Calculated properties

1. U6O11 in Cm: r2SCAN+U effective density of states for holes at room temperature 9.9e+20 cm^-3, VB1–VB2 splitting in the spin channel of the VBM 0.33 eV